Simulation summary

At the LDA level, the (10-10) surface plane of In1 S2 Te1 [R-3m] (film thickness 5.4 Å) (remark: doubtful) shows an electronic DOS in a window of about ±0.2 eV centered on the Fermi energy of 0.482 states/eV per atom.
According to r2SCAN, the (100) surface plane of As1 Ce1 O1 Ru1 [P4/nmm] (film thickness 4.1 Å) has an electronic DOS in a window of about ±0.2 eV centered on the Fermi energy of 0.706 states/eV per atom, an electron spin polarization in an energy window around EF of 33.97 % and a highest spin magnetic moment among all atomic sites of 0.618 Bohr magnetons.
According to r2SCAN+SOC, the (010) surface plane of La1 N2 [C2/c] (film thickness 6.1 Å) has an electronic DOS in a window of about ±0.2 eV centered on the Fermi energy of 0.465 states/eV per atom.
According to r2SCAN, Cu2 Ni3 Ru2 [R-3m] has an electronic DOS in a window of about ±0.2 eV centered on the Fermi energy of 1.011 states/eV per atom, an electron spin polarization in an energy window around EF of -38.51 % and a highest spin magnetic moment among all atomic sites of 0.826 Bohr magnetons.
According to HSEsol, Au2 In2 Ni3 [R-3m] has an electronic DOS in a window of about ±0.2 eV centered on the Fermi energy of 0.393 states/eV per atom.
According to PBEsol, the (001) surface of Sr2AgGe2 [C2/m] (9.8 Å film) has an electronic DOS in a window of about ±0.2 eV centered on the Fermi energy of 0.664 states/eV per atom.
According to r2SCAN, the (11-20) surface plane of Bi1 S1 Sc2 [R-3m] (film thickness 7.6 Å) has an electronic DOS in a window of about ±0.2 eV centered on the Fermi energy of 0.539 states/eV per atom.
At the r2SCAN level, TaPt2 [Immm] shows an electronic DOS in a window of about ±0.2 eV centered on the Fermi energy of 0.493 states/eV per atom and a mean magnitude of the group velocity on the Fermi surface of 6.415 10⁵ m/s.
According to PBEsol, BaSrIrGa [R3m] has an electronic DOS in a window of about ±0.2 eV centered on the Fermi energy of 0.798 states/eV per atom, a mean magnitude of the group velocity on the Fermi surface of 2.621 10⁵ m/s, a shear modulus (VRH average) of 6.91 GPa, a Young's modulus (Voigt–Reuss–Hill average) of 18.93 GPa, a second-order elastic constant C11 of 61.34 GPa and a second-order elastic constant C12 of 41.23 GPa.
According to r2SCAN+SOC, the (110) surface plane of N1 S1 Zr4 [I41md] (film thickness 8.4 Å) has an electronic DOS in a window of about ±0.2 eV centered on the Fermi energy of 0.893 states/eV per atom.
At the LDA level, the (0001) surface of Cu2Sn3 [P63/mmc] (6.3 Å film) shows an electronic DOS in a window of about ±0.2 eV centered on the Fermi energy of 0.622 states/eV per atom.
At the HSE06 level, the (11-20) surface plane of Bi1 C2 Ga1 Sc4 [P-6m2] (film thickness 8.4 Å) shows an electronic DOS in a window of about ±0.2 eV centered on the Fermi energy of 0.208 states/eV per atom.